{"compound": "lead zirconium niobium oxide (Pb2ZrNbO6)", "space_group": "Fm-3m, no. 225", "method": "DFT-PBEsol", "remark": "doubtful: the cell and its end members may not have kept one structure", "mixing energy relative to PbNbO3 and PbZrO3 in the Pm-3m structure [meV atom⁻¹]": 10.44}